PET-MAD-S 1.6 (machine-learned potential) run on YAl2N3 (space group P-3m1) finished: elastic constant C44 = 138.1 GPa, Poisson's ratio (Hill average) = 0.232, longitudinal speed of sound in a polycrystal = 8.850 km/s, transverse speed of sound in a polycrystal = 5.230 km/s, elastic Debye temperature = 792.5 K
PET-OMat-S (machine-learned potential) run on SrMgSeTe (space group R3m) finished: elastic constant C44 = 24.43 GPa
PET-OMAD-S (machine-learned potential) run on Pb2MgSeTe2 (space group P3m1), 3 GPa finished: elastic constant C44 = 44.08 GPa, Poisson's ratio (Hill average) = 0.307, longitudinal speed of sound in a polycrystal = 3.464 km/s, transverse speed of sound in a polycrystal = 1.826 km/s, elastic Debye temperature = 201.7 K
PBEsol run on In3AsSb2 (space group P3m1) (remark: doubtful) finished: elastic constant C44 = 17.26 GPa, Poisson's ratio (Hill average) = 0.297, Vickers hardness (empirical estimate) = 3.236 GPa, longitudinal speed of sound in a polycrystal = 3.627 km/s, transverse speed of sound in a polycrystal = 1.947 km/s, elastic Debye temperature = 202.9 K
MACE-MPA-0 (machine-learned potential) run on MgZn5S5Te (space group P3m1) finished: elastic constant C44 = 12.80 GPa, Poisson's ratio (Hill average) = 0.345, longitudinal speed of sound in a polycrystal = 4.548 km/s, transverse speed of sound in a polycrystal = 2.213 km/s, elastic Debye temperature = 264.0 K
PBE run on Al2NP (space group P3m1), keeping the Ga2NP lattice finished: elastic constant C44 = 52.73 GPa
MACE-MPA-0 (machine-learned potential) run on Y2AlGaO6 (space group R3) finished: elastic constant C44 = 61.59 GPa, Poisson's ratio (Hill average) = 0.319, longitudinal speed of sound in a polycrystal = 7.066 km/s, transverse speed of sound in a polycrystal = 3.641 km/s, elastic Debye temperature = 528.8 K
PET-MAD-S 1.6 (machine-learned potential) run on Zn4SeTe3 (space group R3m) finished: elastic constant C44 = 22.63 GPa